{"compound": "bare (110)-oriented Mo", "system": "gain peak (mostly the symmetric C-H stretch of CH3 bonded to C) in the infrared difference spectrum (after less before, reacting groups only, field normal to the surface, 20 cm-1 line width) of the step ZnEt2 → ZnEt* + Et*, computational cell 1.1 nm² in area", "method": "r2SCAN+rVV10", "remark": "not checked against measurements; the product may have lower forms", "IR intensity gained per cell (single-line equivalent at equal height) [km/mol]": 1.8}
{"compound": "zinc-blende indium phosphide", "space_group": "F-43m", "system": "P-vacancy-assisted migration of P-site S, path: the lowest for long-range travel, charge +2", "method": "HSE06", "remark": "the pair may not be bound; the same calculation in r2SCAN missed its lab check", "pressure derivative of the migration barrier, dE_m/dP [Å3]": 7.4, "rate of change of the diffusion barrier with equibiaxial tensile strain in the (001) plane, lowest value over orientations [meV/%]": -126, "rate of change of the diffusion barrier with equibiaxial tensile strain in the (001) plane, highest value over orientations [meV/%]": 140, "min. dE_m/dε over orientations (uniaxial stress ∥ [110], tensile ε > 0) [meV/%]": -92, "upper limit over orientations of the slope of hopping barrier versus tensile strain, uniaxial loading along [110] [meV/%]": 74}
{"compound": "Ge–O bond cleavage by F⁻ in the germanium silicate cluster model GeF3-OSi(OH)3 in aqueous solution", "system": "3 extra explicit H2O, [etchant] = 1 M, associative pathway", "method": "ωB97M-V/SMD//B3LYP-D4", "remark": "this method missed its lab check", "electronic energy change on forming the reactant complex from the isolated reactants [kJ/mol]": -68.7, "electronic energy of formation of the first intermediate (adduct) from the isolated reactants [kJ/mol]": -160.9, "electronic energy of transition state 2, where the germanium–oxygen bond forms, relative to infinitely separated reactants [kJ/mol]": -143.1, "electronic energy of the second reaction intermediate (adduct) measured from the reactants at infinite separation [kJ/mol]": -185.7, "TS3 electronic energy relative to the sum of the isolated reactant energies (2-fold H transfer) [kJ/mol]": -141.8, "ΔE(IM3, adduct) relative to separated reactants [kJ/mol]": -160.5}
{"compound": "amorphous In-Ga-Zn oxide (In:Ga:Zn = 5:1:3)", "system": "O atom (bonded to 2 In and 2 Zn; 3.85 Å from the defect) at an O vacancy holding two H (charge +2; as one H on metal and a hydroxyl; the missing O was bonded to 2 In and 2 Zn; nearest metals In at 1.9 Å, Zn at 2.1 Å, Zn at 2.2 Å, In at 2.6 Å and Zn at 3.7 Å)", "method": "r²SCAN", "remark": "such values missed their lab check; a learned potential made the glass", "¹⁷O quadrupolar coupling constant C_Q [MHz]": -2.00, "asymmetry parameter η of the electric field gradient tensor": 0.45}
{"compound": "zinc-blende boron nitride", "system": "B on the N site (B(N)), N↑ − N↓ equivalent to 1 μB at q = -1 and 0 μB at q = -2", "method": "r²SCAN", "remark": "such energies were too low in their lab check", "vertical emission energy for radiative electron capture at charge state -1 [eV]": 0.94, "Franck-Condon photoionization energy for electron release from charge -2 [eV]": 2.42, "E_em for hole capture at q = -2 (vertical, if radiative) [eV]": 2.57, "vertical photoionisation energy for hole release from charge state -1 [eV]": 4.05}
{"compound": "Mo3Si (trimolybdenum silicide)", "space_group": "Pm-3n", "system": "C bound to the Si vacancy, C coordinated by 6 Mo, vacancy formation energy included, referenced to diamond and elemental Si", "method": "r²SCAN", "remark": "not checked against measurements", "heat of solution without zero-point correction [eV]": 4.70}
{"compound": "β-Si3N4(0001) slab capped with 6.0 NH2/nm² and 6.0 NH/nm²", "system": "etch step (*N)2(*NH)Si(OH) + HCl(g) → (*N)2(*NH)SiCl + H2O(g) (HCl replacing OH), simulation box with 1.50 nm² in-plane area", "method": "HSE06-D3(BJ)//r2SCAN+rVV10 with a ωB97M-V cluster correction", "remark": "not checked against measurements", "ΣE(isolated products) − ΣE(isolated reactants) [eV]": 0.27, "energy of the adsorbed products relative to the separated reactants [eV]": -0.15, "desorption energy E_des of the volatile product [eV]": 0.43}
{"compound": "an O vacancy near the interface of amorphous HfO2 on amorphous Al2O3", "system": "0.1 Å into the amorphous Al2O3 from interface 1", "method": "HISS", "remark": "one site in one model; shallow levels aren't counted; the defect moves or rebonds away from this site; a lower structure may be missing", "stable charge state at the a-HfO2 VBM [e]": 2, "equilibrium defect charge in the n-type limit, E_F = E_C of amorphous HfO2 [e]": -2}
{"compound": "a free-standing (101) film of 6 cation layers cut from tetragonal (P42/nmc) ZrO2", "system": "indexed on a 3.6 × 3.6 × 5.2 Å cell, bare, doped with 1 N for O and 1 F for O per 45 Å² cell, dopants in the second cation layer", "method": "r2SCAN+rVV10", "remark": "not checked against measurements", "mean change on doping in the bond vectors of cation layer 1, counted from the face near the dopants [angstrom]": 0.42, "mean change on doping in the bond vectors of cation layer 2, counted from the face near the dopants [angstrom]": 0.37, "mean change on doping in the bond vectors of cation layer 3, counted from the face near the dopants [angstrom]": 0.20, "mean change on doping in the bond vectors of cation layer 4, counted from the face near the dopants [angstrom]": 0.07, "mean change on doping in the bond vectors of cation layer 5, counted from the face near the dopants [angstrom]": 0.02, "mean change on doping in the bond vectors of cation layer 6, counted from the face near the dopants [angstrom]": 0.02}
{"compound": "rutile germanium dioxide", "space_group": "P42/mnm", "system": "Hg atom occupying a Ge lattice site (Hg(Ge)), N↑ − N↓ equivalent to 1 μB at q = -1 and 0 μB at q = -2", "method": "r²SCAN", "remark": "such barriers missed their lab check, and real ones can be far lower", "classical barrier to electron trapping by the defect in charge state -1, from configuration-coordinate curves [eV]": 0.00, "Marcus barrier for electron capture in charge state -1 [eV]": 0.00, "hole capture barrier from Marcus theory (initial charge state -2) [eV]": 0.26}
{"compound": "GaEt3 adsorbed on Ge(100)-(2×1), with one Cl on each dimer atom", "system": "coverage 0.78 per nm², reacted: split into GaC4H10Cl (with Cl from the surface, on Cl) and C2H5 (on Ge), 1 Ga-C bond opened", "method": "ωB97M-V//r2SCAN+rVV10", "remark": "not checked against measurements; other products may be lower", "energy change on reactive adsorption of the gas-phase molecule (negative if exothermic) [eV]": -1.91}
{"compound": "α-alumina", "space_group": "R-3c", "system": "Rh at an interstitial site (Rh(i)), charge 0, spin 1/2, about C1 symmetry, nucleus: Al with 5 O at 1.80 to 1.98 Å, 2.42 Å from the atom with the most spin", "method": "r2SCAN on HSE06 geometries", "²⁷Al C_Q [MHz]": 5.23, "Voronoi spin population of the atom [electrons]": -0.013}
{"compound": "2-atom Sb cluster on the clean buckled-dimer Si(100)-p(2×2) surface", "system": "lowest-lying isomer found, unreacted with the support", "method": "r2SCAN+rVV10", "remark": "this method missed its lab check; the intact adatom is only metastable", "−E_form per atom of the adsorbed cluster, relative to isolated adatoms (positive = stable) [eV]": 0.76, "detachment energy of one atom to an isolated adatom [eV]": 1.51}
{"compound": "A-lanthanum oxide", "system": "Ge–vacancy defect pair (Ge(La)–V(La)), charge -1, spin 1/2, about C1 symmetry, nucleus: La with 7 O at 2.34 to 2.71 Å, 2.71 Å from the atom with the most spin", "method": "PBEsol on HSE06 geometries", "remark": "this charge is never the stable one; the isotropic part lacks core polarization", "isotropic hyperfine constant a_iso of ¹³⁹La [MHz]": -14.0, "anisotropic ¹³⁹La hyperfine coupling constant b (A∥ = a + 2b) [MHz]": 0.72}
{"compound": "monoclinic HfO2", "space_group": "P21/c", "system": "Ca on Hf's site next to interstitial Cu, charge 0, spin 1/2, about C1 symmetry, nucleus: Hf with 7 O at 2.05 to 2.22 Å and 1 Cu at 2.58 Å, 2.58 Å from the atom with the most spin", "method": "DD-PBE0 on HSE06 geometries", "remark": "hardly checked against measurements for such a metal; the isotropic part lacks core polarization", "A_iso(¹⁷⁷Hf) [MHz]": -5.13, "dipolar ¹⁷⁷Hf hyperfine coupling constant T (A∥ = a_iso + 2T) [MHz]": -0.29}
{"compound": "α-quartz (SiO2) (0001) with 9.7 geminal silanols per nm² and 5.6 per nm² of added HF", "system": "one impact of a neutral 50 eV Ar atom, perpendicular incidence, aimed 0.1 Å off the highest Si atom, path 0.63 Å from O (3.1 Å above the top) and 0.63 Å from H (2.6 Å above the top), substrate at 0 K", "method": "r2SCAN molecular dynamics", "remark": "the total energy wasn't well conserved; one trajectory, not a mean", "maximum recoil energy E_r,max of Si slab atoms [eV]": 2.91, "maximum recoil energy E_r,max of O slab atoms [eV]": 21.19, "maximum recoil energy E_r,max of H slab atoms [eV]": 3.04, "maximum recoil energy E_r,max of F slab atoms [eV]": 7.33}